With HSE06+SOC, we obtain for mobile electrons in magnesium metaniobate (MgNb2O6) (#136) a maximum PF/τ at 300 K of 15 ×10¹⁰ W/(m K² s), a maximum PF/τ at 600 K of 30 ×10¹⁰ W/(m K² s) and a maximum PF/τ at 900 K of 43 ×10¹⁰ W/(m K² s).